First-principles data

Compound, Space group, Case, Functional, Remark, Result
SiF4 on Ge(100)-(2×1) with each dimer atom capped by a single Cl, -, "molecular adsorbate, areal density 0.78 nm⁻²", r2SCAN+rVV10, not checked against measurements, adsorption energy (negative if bound) -0.23 eV
baddeleyite-type HfO2, -, "N-N pair (NO–NO), charge +1, spin 1/2, on the O site with 3 Hf at a mean 2.08 Å and the O site with 3 Hf at a mean 2.08 Å, about C1 symmetry, nucleus: Hf with 5 O at 2.09 to 2.17 Å and 2 N at 2.10 to 2.19 Å, 2.1 Å from the atom with the most spin", r2SCAN on HSE06 geometries, the isotropic part lacks core polarization, isotropic ¹⁷⁷Hf hyperfine coupling a -11.3 MHz; axial ¹⁷⁷Hf hyperfine coupling b (A∥ = a + 2b) 1.53 MHz
zinc blende Ge0.5Si0.5, "F-43m, No. 216", "substitutional Al impurity at the Ge site (AlGe), ordered model, q = -1, without phonon-carrier scattering", r2SCAN + T-matrix and Boltzmann transport, "this method missed its lab check on dopants that give free carriers; the real, disordered material conducts heat much less well", threshold defect concentration (lowering the lattice thermal conductivity at 300 K by 10%) 2e+19 cm⁻³; threshold defect concentration (lowering the lattice thermal conductivity at 300 K by 50%) 2.5e+20 cm⁻³
β-Si3N4(0001) termination carrying 6.0 NH2 + 6.0 NH per nm², -, "N atom (in C8H24N4Ta; bonded to 2 C and Ta; accepting an H bond from N; one of 4 alike) of the adsorbed product of the step N-H* + Ta(NMe2)5 → N-Ta(NMe2)4* + HNMe2, coverage = 0.67/nm2", HSE06 ΔSCF on r2SCAN+rVV10 geometries, "its lab check passed, but had no case like this; the product may have lower forms", "core-level N 1s binding energy (from the vacuum level of the adsorbate-free surface, calibrated to one measured line) 401.68 eV; core-level N 1s binding-energy shift (relative to the substrate's own line) 1.25 eV"
bare (001) surface of the monoclinic polymorph of WO3, -, "ordered monolayer of the amine C18H39N (R-NH2 → RNH2*, R = octadecyl)", optB88-vdW on rev-vdW-DF2 geometries, "not checked against measurements; a small difference, which magnifies errors", "reaction energy per added molecule (on going from 1.84 to 3.69 per nm², negative if favourable) -3.9 eV"
iridium adatom on tantalum (100), -, -, r2SCAN+rVV10, -, energy change on exchange with a surface atom 1.293 eV
substitution of C2H3N3 for H2O in aqueous [Pb(H2O)6]²⁺ to form [Pb(C2H3N3)(H2O)5]²⁺, -, "ligand, in any protonation state: 1,2,4-triazole", LC-ωPBE-D3(BJ)/SMD//B3LYP-D4 with no outer waters, the same calculation in ωB97M-V/SMD missed its lab check; the method's mean absolute error on like measurements is 8.8 log units, log10 of the binding constant at 25 °C -0.4
gas-phase reaction MgCl(NEtMe) → MgCl + NEtMe, -, -, ωB97M(2)//PBE0-D3(BJ), not checked against measurements, bond dissociation enthalpy at 298 K 280.1 kJ/mol
Ge on Zn's site with added H near the interface of amorphous Al2O3 on amorphous InGaZn4O7, -, 2.3 Å into the amorphous InGaZn4O7 from interface 1, r²SCAN, one site in one model; a metastable level in HSE06; the glass itself may hold the carrier; includes a wider rearrangement of the stack; the same calculation in HSE06 missed its lab check, transition level above valence band of amorphous InGaZn4O7 (+2/+1) 0.63 eV
pseudomorphic Ni on Rh(100), -, 1 monolayer, r2SCAN+rVV10, -, work function 4.76 eV; shortest distance from the first layer to substrate Rh 2.49 Å; Bader charge per atom of the first layer 0.13 e; magnitude of the top layer's Hirshfeld spin moment per atom 0.93 μB; top layer's d-band centre relative to the Fermi level -1.55 eV
amorphous InGaZnO4, -, "O atom (neighbours Ga at 1.80 Å (which has 4 O), Zn at 1.93 Å (4 O), In at 2.09 Å (5 O)), defect-free, quenched sample 1, rearranged to a lower form, 1 eV broadening, energy scale calibrated to ZnO's measured peak", r2SCAN with half a core hole, such values missed their lab check; a learned potential made the glass, onset of the O K-edge absorption (where the cross-section reaches 0.25 Mb) 531.82 eV; centroid of the O K-edge absorption (over 528 to 548 eV) 539.09 eV; peak energy of the O K-edge absorption (1st of 3 peaks) 535.2 eV; peak energy of the O K-edge absorption (2nd of 3 peaks) 538.9 eV; peak energy of the O K-edge absorption (3rd of 3 peaks) 545.0 eV
pristine Co(0001), -, "ordered monolayer of the carboxylic acid C13H26O2 (R-COOH → RCOO* + ½ H2, R = dodecyl), surface density 4.76 molecules per nm², 1 in each cell", rev-vdW-DF2, not checked against measurements, "reaction energy per molecule (from the uncoated surface and the gas, negative if favourable) -1.98 eV; reaction energy per area (from the uncoated surface and the gas, negative if favourable) -9.4 eV/nm²; work function of the uncoated surface 5.23 eV"
the reaction NBN* → BN* + N* on Mo(110), -, -, harmonic transition-state theory on r2SCAN+rVV10//rev-vdW-DF2, the same calculation in rev-vdW-DF2 missed its lab check on barriers, "log10 of the forward rate constant in s⁻¹ (200 °C) 2.5; log10 of the forward rate constant in s⁻¹ (300 °C) 4.4; log10 of the forward rate constant in s⁻¹ (400 °C) 5.7; log10 of the backward rate constant in s⁻¹ (300 °C, per site at unit coverages) 1.6"
gaseous TiFCl, -, name: chlorofluorotitanium, r2SCAN-D4//ωB97X-D3(BJ), "the singlet is spin-contaminated, so the true gap is probably about twice this", electronic energy of the singlet relative to the triplet 0.44 eV
isolated neutral Ar–Lu atom pair, -, "pair energy minus the sum of the isolated-atom energies, lowest state found", scalar-relativistic LDA, not checked against measurements, interaction energy (3.5 Å apart) -0.066 eV
wurtzite AlN with In on 4.17% of the cation sites and Y on 4.17% of the cation sites, -, "stress-free, one quasi-random Al44In2Y2N48 cell, single domain", PBEsol, the same calculation in r2SCAN+rVV10 missed its lab check, "piezoelectric constant d33 7.1 pm/V; piezoelectric constant d31 -3.0 pm/V; piezoelectric constant d15 -3.6 pm/V; piezoelectric constant d33,f of a clamped film (along c) 5.05 pm/V"